Simulation summary

Sc8MnFeAl6 in I4/mmm by mBEEF -> total magnetic moment per atom 0.3 Bohr magnetons per atom
(100) CoPtCu2 surface in I-4m2, tetragonal, film thickness 3.7 Å by DFT-r2SCAN -> total magnetic moment per atom 0.6 Bohr magnetons per atom
(110) CoPtNi3Al3 surface in P4mm, tetragonal, film thickness 10.0 Å by DFT-PBEsol -> work function Φ 5.0 eV
Sr6IrRh in Amm2, neutral Sr vacancy (site 2 of 4), 24-atom cell by rev-vdW-DF2 -> density of states within about 0.4 eV of the Fermi energy 0.606 states/eV per atom
Ca2Zn3GaGe4 in C222, Hg substituting for Zn (4-fold site), 1 in 9 by DFT-r2SCAN -> substitution energy E_sub 0.5 eV
BaZnSe2 in Pnma by DFT-PBEsol (remark: doubtful) -> hole conductivity effective mass (directional harmonic mean) 0.615 m0
ordered GaTe0.25S0.75 in P3m1, trigonal, neutral Te-on-Ga antisite (Te(Ga)) (site 4 of 4), relative to the pure elements, supercell of 32 atoms by MACE-MPA-0+D3(BJ) (machine-learned potential) -> formation energy 3.1 eV
AgCuIn2S4 in I-42m, (100) surface, 11.3 Å film by DFT-PBEsol -> VBM depth below vacuum 5.9 eV